monoclinic Sc6Se5Zn (space group C2/m), (0 1 0) facet, 5.7 Å film by PBEsol -> average DOS within approximately ±0.2 eV of the Fermi level 0.597 states/eV per atom
In2AsSb (space group P4/nmm), (100) surface, 8.5 Å film by r²SCAN (remark: doubtful) -> average DOS within approximately ±0.2 eV of the Fermi level 0.334 states/eV per atom
orthorhombic NbNiRh (space group Amm2), (0 1 0) facet, 5.4 Å film by HSEsol -> average DOS within approximately ±0.2 eV of the Fermi level 0.663 states/eV per atom
tetragonal Al3BaZn (space group I-4m2), (1 0 0) facet, 13.4 Å film by PBEsol (remark: doubtful: the k-mesh, or the interpolation on it, may be too coarse) -> average DOS within approximately ±0.2 eV of the Fermi level 0.464 states/eV per atom
tetragonal B2FeMn2 (space group P4/mbm), (1 0 1) facet, 7.7 Å film by BEEF-vdW -> average DOS within approximately ±0.2 eV of the Fermi level 0.766 states/eV per atom, spin polarisation in the vicinity of the Fermi level 20.01 %, largest local spin magnetic moment μ_spin 3.146 Bohr magnetons
trigonal Ga2Pd2ScY (space group P-3m1), (11-20) facet, 8.8 Å film by WC -> average DOS within approximately ±0.2 eV of the Fermi level 0.836 states/eV per atom
Ba3Sr3Mg2 (space group Immm), (010) surface, 8.9 Å film by PBEsol -> average DOS within approximately ±0.2 eV of the Fermi level 1.352 states/eV per atom
tetragonal Al5CuRu4 (space group P4/mmm) by BEEF-vdW -> average DOS within approximately ±0.2 eV of the Fermi level 0.567 states/eV per atom
tetragonal C4MoTa4 (space group I4/m), (1 0 0) facet, 6.9 Å film by r²SCAN -> average DOS within approximately ±0.2 eV of the Fermi level 0.481 states/eV per atom
HfIr2In (space group I4/mmm) by r²SCAN+D3(BJ)+SOC -> average DOS within approximately ±0.2 eV of the Fermi level 0.220 states/eV per atom, Fermi velocity averaged over the Fermi surface 8.761 10⁵ m/s
rhombohedral Au2In2Ni3 (space group R-3m), (0001) facet, 6.7 Å film by PBEsol (remark: doubtful) -> average DOS within approximately ±0.2 eV of the Fermi level 0.582 states/eV per atom
Y6As5Bi (space group C2/m), (010) surface, 18.6 Å film by r²SCAN -> average DOS within approximately ±0.2 eV of the Fermi level 0.136 states/eV per atom
Mg3TiRh4 (space group R-3m), (11-20) surface, 8.7 Å film by r²SCAN -> average DOS within approximately ±0.2 eV of the Fermi level 0.496 states/eV per atom
SrIrBN (space group P4/nmm), (100) surface, 5.6 Å film by optB88-vdW -> average DOS within approximately ±0.2 eV of the Fermi level 0.358 states/eV per atom
MgPtPd4 (space group Cmmm), (100) surface, 3.9 Å film by HSE06 -> average DOS within approximately ±0.2 eV of the Fermi level 0.507 states/eV per atom
tetragonal CMg2Ni4 (space group I41/amd), (0 0 1) facet, 11.2 Å film by BEEF-vdW -> average DOS within approximately ±0.2 eV of the Fermi level 0.729 states/eV per atom
orthorhombic MoO8VW2 (space group Cmmm), (0 1 0) facet, 6.8 Å film by r²SCAN (remark: doubtful) -> average DOS within approximately ±0.2 eV of the Fermi level 0.262 states/eV per atom, spin polarisation in the vicinity of the Fermi level -32.93 %, largest local spin magnetic moment μ_spin 1.718 Bohr magnetons
tetragonal Al5CoCu3Ni (space group P4mm), (1 1 0) facet, 8.2 Å film by HSEsol -> average DOS within approximately ±0.2 eV of the Fermi level 0.266 states/eV per atom, spin polarisation in the vicinity of the Fermi level 2.04 %, largest local spin magnetic moment μ_spin 1.533 Bohr magnetons
orthorhombic AlAu (space group Pnma), (0 1 0) facet, 7.0 Å film by LDA+SOC (remark: doubtful) -> average DOS within approximately ±0.2 eV of the Fermi level 0.307 states/eV per atom
NiAl (space group P3m1), (11-20) surface, 6.8 Å film by r²SCAN -> average DOS within approximately ±0.2 eV of the Fermi level 0.635 states/eV per atom
tetragonal Ag7Cu3 (space group P4mm) by optPBE-vdW -> average DOS within approximately ±0.2 eV of the Fermi level 0.276 states/eV per atom
ScHf5C6, (010) film, about 10 Å thick ({110} on the underlying cubic axes), with Ti for the outermost Hf by PBEsol -> average DOS within approximately ±0.2 eV of the Fermi level 0.467 states/eV per atom
tetragonal CoFeMnPd (space group P4mm), (1 1 0) facet, 5.8 Å film by PBEsol -> average DOS within approximately ±0.2 eV of the Fermi level 0.832 states/eV per atom, spin polarisation in the vicinity of the Fermi level -30.33 %, largest local spin magnetic moment μ_spin 3.892 Bohr magnetons
SnAsSe3 (space group P63mc), sheet, 3 layers by LDA -> average DOS within approximately ±0.2 eV of the Fermi level 0.510 states/eV per atom
cubic PoSe3 (space group Im-3m), (0 0 1) facet, 17.6 Å film by r²SCAN -> average DOS within approximately ±0.2 eV of the Fermi level 0.573 states/eV per atom
Fe2Pt, (001)-oriented film, about 11 Å thick, with Cu for the outermost Fe by PBEsol (remark: doubtful) -> average DOS within approximately ±0.2 eV of the Fermi level 0.681 states/eV per atom, spin polarisation in the vicinity of the Fermi level -62.95 %
trigonal CGe3Si4 (space group P3m1) by HSE06 -> average DOS within approximately ±0.2 eV of the Fermi level 0.070 states/eV per atom
tetragonal NbNiSi2 (space group P4/nmm) by PBEsol -> average DOS within approximately ±0.2 eV of the Fermi level 0.705 states/eV per atom, spin polarisation in the vicinity of the Fermi level 1.81 %, VRH shear modulus G 115.5 GPa, modulus of elasticity (Hill average) 286.8 GPa, elastic modulus C11 309.4 GPa, elastic modulus C12 134.8 GPa
tetragonal Ag3Cu (space group P4/nmm), (1 0 0) facet, 4.3 Å film by HSE06 -> average DOS within approximately ±0.2 eV of the Fermi level 0.254 states/eV per atom
rhombohedral C4MoTi2W (space group R3m) by r²SCAN -> average DOS within approximately ±0.2 eV of the Fermi level 0.339 states/eV per atom
C5Ti3V2, (010)-oriented film, about 8 Å thick, with Ta for the outermost Ti by PBEsol -> average DOS within approximately ±0.2 eV of the Fermi level 0.401 states/eV per atom
monoclinic CoGeSc2Si (space group C2/m), (0 1 0) facet, 7.8 Å film by LDA -> average DOS within approximately ±0.2 eV of the Fermi level 0.965 states/eV per atom